- tetragonal intermetallic V2FeNiSn2 (space group I-42d): PBEsol+DMFT calculated VBM–CBM gap 0.29 eV
- monoclinic Ba8Pd4TeS3 (space group C2/m): hybrid DFT (HSE06) calculated VBM–CBM gap 0.65 eV
- hexagonal intermetallic Ni6CuIn5 (space group P-6m2), Pd_Ni defect, 1 in 18: DFT (r2SCAN) electronic DOS in a window of about ±0.4 eV centered on the Fermi energy 0.519 states/eV per atom
- rhombohedral Ga4Al3P3As4 (space group R3m), Vac_As[0] defect (site 3 of 4), 42-atom cell: DFT (r2SCAN) cell spin magnetic moment 1 μ_B, largest on-site spin moment 0.109 μ_B
- LaTiO3 (space group R-3c), neutral He interstitial, 30-atom cell: hybrid DFT (HSE06) electronic DOS in a window of about ±0.4 eV centered on the Fermi energy 0.326 states/eV per atom
- monoclinic USeO5 (space group P2_1/m), 2D form, 2 layers: r2SCAN+D3(BJ) average distance from each atom to its closest neighbor 1.731 Å, vertical distance between the top and bottom atoms 8.661 Å, mean interlayer spacing ⟨d⟩ 5.359 Å
- tetragonal intermetallic Mg2WRh3 (space group P4/mmm), Pb_Mg defect, 1 in 8: PET-MAD-S 1.6 (machine-learned potential) substitutional energy 0.89 eV
- tetragonal intermetallic SrMg2Zn2(100) surface (space group I4/mmm), 13.3 Å film: hybrid DFT (HSE06) workfunction 3.31 eV
- ScHfIrCu (space group F-43m), (110) surface, 4.5 Å film: SevenNet-0 (machine-learned potential) specific surface energy 1.17 J m⁻²
- hexagonal gallium aluminum phosphide (GaAl2P3) (space group P6_3mc), Vac_Ga[0] defect, 36-atom cell: CAM-B3LYP (remark: doubtful: the moment doesn't fit the electron count, so bands are partly filled on this k-mesh) calculated largest spacing between adjacent energy levels near the Fermi level 1.105 eV, calculated energy of the lowest unoccupied state relative to the highest occupied state 0.000 eV, cell spin magnetic moment 1.5 μ_B, largest on-site spin moment 0.343 μ_B
- monoclinic intermetallic Au5Zn2(001) surface (space group C2/c), 3.7 Å film: r2SCAN+D3(BJ)-ATM electronic DOS in a window of about ±0.2 eV centered on the Fermi energy 0.285 states/eV per atom
- tetragonal intermetallic MoPt(101) surface (space group P4/mmm), 11.3 Å film: hybrid DFT (HSE06) (remark: doubtful: it includes the strain energy of another functional's geometry) specific surface energy 2.50 J m⁻²